Simulation summary

r2SCAN-D4/SMD//B3LYP-D4 predicts that the aqueous cleavage of the Hf-N bond of HfF3-NHHf(OH)3 (a cluster model of the oxidised surface of a nitride of Hf) by water (3 further explicit waters, in pure water, hydrolysis) (remark: this method missed its lab check; includes the metal's uptake of water; the metal may hold too few waters; forms with a further bridge, which can be much lower, were left out) has a Gibbs energy of the reactant complex relative to the separated reactants (25 °C) of -195.4 kJ/mol, a Gibbs energy of the transition state relative to the separated reactants (Hf-N breaks, 25 °C) of -138.2 kJ/mol and a Gibbs energy of the product complex relative to the separated reactants (25 °C) of -231.0 kJ/mol.

ωB97M-V/SMD//B3LYP-D4 predicts that the aqueous cleavage of the Ge-Si bond of Ge(OH)-Si at a corner of a ten-atom cage cut from silicon and capped with H, as on a (111) face, with Si elsewhere (a cluster model of SiGe) by water (direct pathway with no adduct intermediate, in pure water, 3 extra water molecules treated explicitly) (remark: this method missed its lab check) has a Gibbs energy of the reactant complex relative to the separated reactants (25 °C) of 13.6 kJ/mol, a Gibbs energy of the transition state relative to the separated reactants (Ge-O forms, Ge-Si breaks and H transfer, 25 °C) of 150.5 kJ/mol and a Gibbs energy of the product complex relative to the separated reactants (25 °C) of 16.2 kJ/mol.

r2SCAN-D4/SMD//B3LYP-D4 gives the aqueous-phase oxidation of Si(OSiH3)(OH)2-CH3 at its Si-C bond by H2O2 with F⁻ anion (cluster model of a low-k organosilicate) (3 extra explicit H2O, preassociated etchant at 1 mol/L, multistep oxidation) (remark: this method missed its lab check) a Gibbs energy of the reactant complex relative to the separated reactants (25 °C) of 1.2 kJ/mol, a Gibbs energy of the first transition state relative to the separated reactants (Si-O forms and H transfer, 25 °C) of 72.0 kJ/mol, a Gibbs energy of the intermediate relative to the separated reactants (adduct, 25 °C) of 59.1 kJ/mol, a Gibbs energy of the second transition state relative to the separated reactants (C-O forms, Si-C breaks, O-O breaks and 2 H transfers, 25 °C) of 106.0 kJ/mol and a Gibbs energy of the product complex relative to the separated reactants (25 °C) of -333.0 kJ/mol.

LC-ωPBE-D3(BJ)/SMD//B3LYP-D4 predicts that the aqueous cleavage of the Si-O bond of SiF3-OSiH3 (a cluster model of SiO2) by acid hydrolysis with H3O⁺ (1 further explicit water, etchant at 1 mol/L, associative path) (remark: this method missed its lab check; with so few waters the separated reactants lie too high, so the etchant seems too reactive) has a Gibbs energy of the reactant complex relative to the separated reactants (25 °C) of 33.0 kJ/mol, a Gibbs energy of the first transition state relative to the separated reactants (Si-O forms, 25 °C) of 87.4 kJ/mol, a Gibbs energy of the first intermediate relative to the separated reactants (adduct, 25 °C) of 76.5 kJ/mol, a Gibbs energy of the second transition state relative to the separated reactants (2 H transfers, 25 °C) of 107.4 kJ/mol and a Gibbs energy of the product complex relative to the separated reactants (25 °C) of 62.4 kJ/mol.

PBE0-D3(BJ)/SMD//B3LYP-D4 gives H3PO4-assisted hydrolysis of the Si–N bond in the silicon nitride cluster model Si(NH2)3-NHSiH3 in aqueous solution (3 additional explicit water molecules, 1 M etchant, associative mechanism) (remark: this method missed its lab check) a Gibbs energy of the reactant complex relative to the separated reactants (25 °C) of -24.7 kJ/mol, a Gibbs energy of the first intermediate relative to the separated reactants (adduct, 25 °C) of -26.9 kJ/mol, a Gibbs energy of the second transition state relative to the separated reactants (2 H transfers, 25 °C) of -22.1 kJ/mol, a Gibbs energy of the second intermediate relative to the separated reactants (adduct, 25 °C) of -71.2 kJ/mol and a Gibbs energy of the third intermediate relative to the separated reactants (adduct, 25 °C) of -47.8 kJ/mol.

r2SCAN-D4/SMD//B3LYP-D4 predicts that the aqueous-phase oxidation of Si(OH)F2-CH3 at its Si-C bond by H2O2 with F⁻ anion (cluster model of a low-k organosilicate) (3 extra explicit H2O, preassociated etchant at 1 mol/L, multistep oxidation) (remark: this method missed its lab check) has a Gibbs energy of the reactant complex relative to the separated reactants (25 °C) of 5.0 kJ/mol, a Gibbs energy of the first transition state relative to the separated reactants (Si-O forms and H transfer, 25 °C) of 32.4 kJ/mol, a Gibbs energy of the intermediate relative to the separated reactants (adduct, 25 °C) of 26.3 kJ/mol, a Gibbs energy of the second transition state relative to the separated reactants (C-O forms, Si-C breaks, O-O breaks and H transfer, 25 °C) of 69.4 kJ/mol and a Gibbs energy of the product complex relative to the separated reactants (25 °C) of -332.4 kJ/mol.

ωB97M-V/SMD//B3LYP-D4 predicts that the SiF3-NHSiH3 + HF reaction in water (Si–N bond breaking, silicon nitride cluster model) (2 additional explicit water molecules, 1 M etchant, associative mechanism) (remark: this method missed its lab check) has a Gibbs energy of the reactant complex relative to the separated reactants (25 °C) of 28.2 kJ/mol, a Gibbs energy of the first transition state relative to the separated reactants (Si-F forms and H transfer, 25 °C) of 29.8 kJ/mol, a Gibbs energy of the first intermediate relative to the separated reactants (adduct, 25 °C) of 13.9 kJ/mol, a Gibbs energy of the second intermediate relative to the separated reactants (adduct, 25 °C) of -23.7 kJ/mol, a Gibbs energy of the third transition state relative to the separated reactants (Si-O forms, 25 °C) of -15.3 kJ/mol and a Gibbs energy of the third intermediate relative to the separated reactants (adduct, 25 °C) of -51.7 kJ/mol.

PBE0-D3(BJ)/SMD//B3LYP-D4 predicts that the aqueous-phase oxidation of SiH-Si at its Si-Si bond (corner site, H-passivated Si10 cluster, (111) model) by ClO⁻ (multistep oxidation in 1 M etchant with 3 extra explicit solvent waters) (remark: this method missed its lab check) has a Gibbs energy of the reactant complex relative to the separated reactants (25 °C) of 29.2 kJ/mol, a Gibbs energy of the first transition state relative to the separated reactants (Si-O forms, 25 °C) of 48.0 kJ/mol, a Gibbs energy of the intermediate relative to the separated reactants (with the bond whole, 25 °C) of 41.8 kJ/mol, a Gibbs energy of the second transition state relative to the separated reactants (Si-O forms, Si-Si breaks and O-Cl breaks, 25 °C) of 52.6 kJ/mol and a Gibbs energy of the product complex relative to the separated reactants (25 °C) of -387.7 kJ/mol.

PBE0-D3(BJ)/SMD//B3LYP-D4 gives Si–H hydrolysis of Si(OH)3-H (aqueous, H3PO4-assisted) (3 additional explicit water molecules, 1 M etchant, associative mechanism) (remark: this method missed its lab check) a Gibbs energy of the reactant complex relative to the separated reactants (25 °C) of 12.2 kJ/mol, a Gibbs energy of the intermediate relative to the separated reactants (adduct, 25 °C) of 60.8 kJ/mol, a Gibbs energy of the second transition state relative to the separated reactants (Si-H breaks and 4 H transfers, 25 °C) of 93.0 kJ/mol and a Gibbs energy of the product complex relative to the separated reactants (25 °C) of -50.3 kJ/mol.

LC-ωPBE-D3(BJ)/SMD//B3LYP-D4 predicts that the aqueous cleavage of the Si-O bond of Si(CH3)(OH)2-OSiH3 (a cluster model of a low-k organosilicate) by F⁻ (1 further explicit water, etchant at 1 mol/L, associative path) (remark: this method missed its lab check; with so few waters the separated reactants lie too high, so the etchant seems too reactive) has a Gibbs energy of the reactant complex relative to the separated reactants (25 °C) of -12.4 kJ/mol, a Gibbs energy of the first transition state relative to the separated reactants (Si-F forms, 25 °C) of 20.5 kJ/mol, a Gibbs energy of the intermediate relative to the separated reactants (adduct, 25 °C) of 11.5 kJ/mol, a Gibbs energy of the second transition state relative to the separated reactants (Si-O breaks, 25 °C) of 34.7 kJ/mol and a Gibbs energy of the product complex relative to the separated reactants (25 °C) of 7.7 kJ/mol.

r2SCAN-D4/SMD//B3LYP-D4 gives the aqueous cleavage of the Si-Si bond of SiF3-SiH2PH2 (a cluster model of phosphorus-doped silicon) by water (extra explicit H2O: 3, medium: pure water, mechanism: associative) (remark: this method missed its lab check) a Gibbs energy of the reactant complex relative to the separated reactants (25 °C) of 18.3 kJ/mol, a Gibbs energy of the first transition state relative to the separated reactants (Si-O forms and H transfer, 25 °C) of 45.3 kJ/mol, a Gibbs energy of the intermediate relative to the separated reactants (adduct, 25 °C) of 5.2 kJ/mol, a Gibbs energy of the second transition state relative to the separated reactants (Si-Si breaks and H transfer, 25 °C) of 81.8 kJ/mol and a Gibbs energy of the product complex relative to the separated reactants (25 °C) of -92.2 kJ/mol.

r2SCAN-D4/SMD//B3LYP-D4 predicts that the aqueous cleavage of the Si-O bond of SiF3-OSi(OH)3 (a cluster model of SiO2) by HF (4 further explicit waters, etchant at 1 mol/L, associative path) (remark: this method missed its lab check) has a Gibbs energy of the reactant complex relative to the separated reactants (25 °C) of 5.8 kJ/mol, a Gibbs energy of the first transition state relative to the separated reactants (Si-F forms and H transfer, 25 °C) of 13.4 kJ/mol, a Gibbs energy of the first intermediate relative to the separated reactants (adduct, 25 °C) of -18.2 kJ/mol, a Gibbs energy of the second transition state relative to the separated reactants (Si-O forms, 25 °C) of 7.9 kJ/mol, a Gibbs energy of the second intermediate relative to the separated reactants (adduct, 25 °C) of -3.6 kJ/mol and a Gibbs energy of the third intermediate relative to the separated reactants (adduct, 25 °C) of -12.7 kJ/mol.